Computed values

* β-Si3N4(10-10) slab capped with 4.5 NH2/nm² and 4.5 NH/nm², etch step (*N)3Si(NH2) + HF(g) + HF(g) → (*N)2SiF(NH2) + *NH + HF(g) (HF breaking the Si-N back bond, with a second HF as the proton's relay), 1.32 nm² cell: rev-vdW-DF2//r2SCAN+rVV10 (remark: not checked against measurements; a lower adsorbed state, with the proton already passed, may exist; a proton is already shared or passed in the adsorbed state) energy of co-adsorption of both molecules prior to reaction (exothermic negative) -1.91 eV
* amorphous SiO2 with a surface OH concentration of 4.1 × 10¹⁴ cm⁻², etch step (*O)SiF3 + HF(g) + H2O(g) → *OH + H2O(g) + SiF4(g) (HF breaking the last Si-O back bond, with H2O as the proton's relay; once the site has reacted with 1 HF), at a site where one Si atom starts bonded to F at 1.56, F at 1.57, F at 1.57, O at 1.59 Å, 1.45 nm² cell: ωB97M-V//r2SCAN+rVV10 (remark: not checked against measurements; one patch of a glass that a learned potential made; one site of one small amorphous model; the surface is metastable, as it has a lower form) E_ads of both molecules together before reaction (negative if bound) -1.21 eV, ΔE (separated reactants → separated products) -0.08 eV, energy change from the separated reactants to the products as adsorbed, desorption not included -0.97 eV, co-desorption energy of the two gaseous products 0.89 eV